Simulation summary

According to r²SCAN on HSE06 geometries, Lu on Hf's site next to interstitial Cu in monoclinic HfO2 in P21/c (charge -1, spin 1/2, about C1 symmetry, nucleus: Hf with 7 O at 2.08 to 2.30 Å and 1 Cu at 2.59 Å, 2.59 Å from the atom with the most spin) (remark: hardly checked against measurements for such a metal; this charge is never the stable one; the orbital term is left out, and may be large; the isotropic part lacks core polarization) has an isotropic ¹⁷⁷Hf hyperfine coupling a of 31.9 MHz and an axial ¹⁷⁷Hf hyperfine coupling b (A∥ = a + 2b) of 7.85 MHz.

At the r²SCAN on HSE06 geometries level, a complex of Hf on the Zr site and C on the O site in m-ZrO2 (charge +1, spin 1/2, on the O site with 3 Zr at a mean 2.09 Å, about C1 symmetry, nucleus: Hf with 6 O at 2.08 to 2.27 Å and 1 C at 2.22 Å, part of the defect, 2.22 Å from the atom with the most spin) (remark: the isotropic part lacks core polarization) shows an isotropic ¹⁷⁷Hf hyperfine coupling a of -20.8 MHz and an axial ¹⁷⁷Hf hyperfine coupling b (A∥ = a + 2b) of 1.32 MHz.

At the DD-PBE0 on HSE06 geometries level, Al on Zr's site next to W on Hf's site in HfZrO4 in Pc (polar orthorhombic phase, Hf and Zr in alternate (001) planes, charge -1, spin 1, about C1 symmetry, nucleus: Hf with 7 O at 2.05 to 2.25 Å, 3.53 Å from the atom with the most spin) (remark: hardly checked against measurements for such a metal; the isotropic part lacks core polarization) shows an isotropic ¹⁷⁷Hf hyperfine coupling a of 4.80 MHz and an axial ¹⁷⁷Hf hyperfine coupling b (A∥ = a + 2b) of 0.31 MHz.

At the PBEsol on HSE06 geometries level, a complex of an O-site vacancy and Hf on the Al site in theta-Al2O3 in #12 (charge 0, spin 1/2, on the Al site with 6 O at a mean 1.93 Å and the O site with 3 Al at a mean 1.79 Å, about Cs symmetry, nucleus: Hf with 5 O at 2.07 to 2.27 Å, part of the defect and with the most spin) (remark: hardly checked against measurements for such a metal; the orbital term is left out, and may be large; the isotropic part lacks core polarization) shows an isotropic ¹⁷⁷Hf hyperfine coupling a of 14.5 MHz and an axial ¹⁷⁷Hf hyperfine coupling b (A∥ = a + 2b) of -16.6 MHz.

According to PBEsol on HSE06 geometries, a complex of Hf on the Ge site and Hf on the Ge site in α-quartz GeO2 in #152 (charge +1, spin 1/2, about C1 symmetry, nucleus: Hf with 4 O at 1.91 to 2.09 Å, part of the defect, 2.09 Å from the atom with the most spin) (remark: a lower, rearranged state exists; the isotropic part lacks core polarization) has an isotropic ¹⁷⁷Hf hyperfine coupling a of -20.1 MHz and an axial ¹⁷⁷Hf hyperfine coupling b (A∥ = a + 2b) of 4.36 MHz.

According to DD-PBE0 on HSE06 geometries, a complex of N on the O site and F on the O site in zircon-type HfSiO4 (charge -1, spin 1/2, about Cs symmetry, nucleus: Hf with 1 N at 2.08 Å, 6 O at 2.11 to 2.32 Å and 1 F at 2.29 Å, 3.37 Å from the atom with the most spin) (remark: this charge is never the stable one; the isotropic part lacks core polarization) has an isotropic ¹⁷⁷Hf hyperfine coupling a of 31.5 MHz and an axial ¹⁷⁷Hf hyperfine coupling b (A∥ = a + 2b) of 1.59 MHz.

At the DD-PBE0 on HSE06 geometries level, Hf on Si's site next to Zr on Si's site in α-quartz SiO2 in P3221 (charge +1, spin 1/2, about C1 symmetry, nucleus: Hf with 4 O at 1.90 to 2.08 Å, part of the defect, 2.08 Å from the atom with the most spin) (remark: the isotropic part lacks core polarization) shows an isotropic ¹⁷⁷Hf hyperfine coupling a of -28.9 MHz and an axial ¹⁷⁷Hf hyperfine coupling b (A∥ = a + 2b) of 4.19 MHz.